Simulation summary

Crystal & Space group & Case & Functional & Remark & b(⁹¹Zr) (axial hf coupling, A∥ = a + 2b) [MHz] \\
\hline
monoclinic zirconium dioxide & P2_1/c & complex formed by a H interstitial and Ca replacing Zr, charge 0, spin 1/2, about C1 symmetry, nucleus: Zr with 7 O at 2.09 to 2.17 Å, 2.09 Å from the atom with the most spin & DD-PBE0 on HSE06 geometries & this charge is never the stable one; the isotropic part lacks core polarization & -0.69 \\